Crystal & Space group & System & Functional & Result \\
\hline
Ti$_3$MoB$_4$ & Amm2, No. 38 & - & r2SCAN, with faces that a learned potential relaxed and DFT didn't & formation energy of a 5 nm particle, from slabs that a learned potential relaxed and DFT didn't -0.591 eV per atom \\
Hf$_{15}$AgGe$_{16}$ & Cm, No. 8 & - & r²SCAN & theoretical band gap 0.00 eV \\
Y$_3$N$_2$ & C2/m, No. 12 & (131) surface & r2SCAN+rVV10 & surface energy 1.21 J/m² \\
SrCa$_3$Si$_4$ & Pmm2, No. 25 & - & r²SCAN & volume 24.7 Å³ per atom \\
LaMg$_4$Al$_2$ & P4$_2$/mnm, No. 136 & (201) surface & r²SCAN & work function 3.63 eV \\
RbKCO$_3$ & C2/c, No. 15 & - & QSGW & least direct gap by QSGW 9.00 eV \\
Ta$_2$Co$_3$Si & P6$_3$/mmc, No. 194 & (11$\bar{2}$0) surface & r²SCAN & surface energy 2.77 J/m² \\
α-La$_2$S$_3$ & - & - & r²SCAN & depth of the self-trapped hole's level 0.53 eV; hole self-trapping energy 0.10 eV \\